Simulation summary

1. the reaction NbF5* → NbF4* + F* on Si-terminated NbSi2(10-12) precovered with 3.3 N(CH3)2 per nm², 1.53 nm² cell: harmonic transition-state theory on rev-vdW-DF2 (remark: this method missed its lab check on clean surfaces' barriers; the surface itself rearranges; an adsorbed state may be short-lived; the search may have missed a lower arrangement of the layer; may be too fast, as any rise to the separated fragments isn't counted) log₁₀ of the forward rate constant kf (s⁻¹) at 200 °C 12.5, log₁₀ of the forward rate constant kf (s⁻¹) at 300 °C 12.5, log₁₀ of the forward rate constant kf (s⁻¹) at 400 °C 12.5
2. the reaction Al(CH3)3Br* → Al(CH3)2Br* + CH3* on Al-terminated D023-ZrAl3(110): harmonic transition-state theory on rev-vdW-DF2 (remark: this method missed its lab check on barriers; further bonds break past the saddle) log₁₀ of the forward rate constant kf (s⁻¹) at 200 °C 8.3, log₁₀ of the forward rate constant kf (s⁻¹) at 300 °C 9.0, log₁₀ of the forward rate constant kf (s⁻¹) at 400 °C 9.4, log10 of the backward rate constant in site⁻¹ s⁻¹ at 300 °C and unit coverages 4.5
3. CH3C* decomposition to CH3* + C* on Mo/Si-terminated MoSi2 (110) of the tetragonal polymorph: harmonic transition-state theory on optB88-vdW//rev-vdW-DF2 (remark: the same calculation in rev-vdW-DF2 missed its lab check on barriers) log₁₀ of the forward rate constant kf (s⁻¹) at 200 °C -6.2, log₁₀ of the forward rate constant kf (s⁻¹) at 300 °C -2.9, log₁₀ of the forward rate constant kf (s⁻¹) at 400 °C -0.5, log10 of the backward rate constant in site⁻¹ s⁻¹ at 300 °C and unit coverages 4.9
4. SiH2Cl2* scission to SiHCl2* + H* over Ni-terminated δ-phase Ni2Si (100) (lattice axes b < a < c) carrying 2.9 preadsorbed PF3 per nm², 1.05 nm² cell: harmonic transition-state theory on rev-vdW-DF2 (remark: this method missed its lab check on clean surfaces' barriers; the layer rearranges into a higher form than its reference, and a lower one may exist; it may split as it lands) log₁₀ of the forward rate constant kf (s⁻¹) at 200 °C 12.9, log₁₀ of the forward rate constant kf (s⁻¹) at 300 °C 13.0, log₁₀ of the forward rate constant kf (s⁻¹) at 400 °C 13.0
5. reaction Ni(PF3)4* → Ni(PF3)3* + PF3* on the Al/Ni termination of NiAl(110) precovered by C2H5 at 4.9 per nm², 1.64 nm² cell: harmonic transition-state theory on r2SCAN+rVV10//rev-vdW-DF2 (remark: the same calculation in rev-vdW-DF2 missed its lab check on clean surfaces' barriers; no saddle was found on the path; may be too fast, as any rise to the separated fragments isn't counted) log₁₀ of the forward rate constant kf (s⁻¹) at 200 °C -2.5, log₁₀ of the forward rate constant kf (s⁻¹) at 300 °C 0.7, log₁₀ of the forward rate constant kf (s⁻¹) at 400 °C 3.0, log10 of the reactive sticking coefficient at 300 °C, neglecting site blocking by the layer -11.9
6. the reaction Al(C2H5)2(Cp)* → Al(C2H5)2* + (Cp)* on Al/Cu-terminated θ-CuAl2(101): harmonic transition-state theory on RPBE//rev-vdW-DF2 log₁₀ of the forward rate constant kf (s⁻¹) at 200 °C 9.6, log₁₀ of the forward rate constant kf (s⁻¹) at 300 °C 10.2, log₁₀ of the forward rate constant kf (s⁻¹) at 400 °C 10.6, log10 of the backward rate constant in site⁻¹ s⁻¹ at 300 °C and unit coverages 7.9, log10 of the reaction probability per gas-surface collision at 300 °C -8.5
7. the reaction CH2OH* → CHOH* + H* on Si-terminated HfSi(210) (axes b < c < a): harmonic transition-state theory on rev-vdW-DF2 (remark: this method missed its lab check on barriers) log₁₀ of the forward rate constant kf (s⁻¹) at 200 °C 6.1, log₁₀ of the forward rate constant kf (s⁻¹) at 300 °C 7.3, log₁₀ of the forward rate constant kf (s⁻¹) at 400 °C 8.2, log10 of the backward rate constant in site⁻¹ s⁻¹ at 300 °C and unit coverages 5.8
8. SiH2I2* → SiH2I* + I* on Si-terminated CoSi2(111) with 4.0 Cp nm⁻² preadsorbed, 1.49 nm² cell: harmonic transition-state theory on rev-vdW-DF2 (remark: this method missed its lab check on clean surfaces' barriers; the layer has a lower arrangement that the search missed; a lower path may have been missed; no saddle, and the path may rise further) log₁₀ of the forward rate constant kf (s⁻¹) at 200 °C -1.0, log₁₀ of the forward rate constant kf (s⁻¹) at 300 °C 1.5, log₁₀ of the forward rate constant kf (s⁻¹) at 400 °C 3.2, log10 of the reactive sticking coefficient at 300 °C, neglecting site blocking by the layer -10.8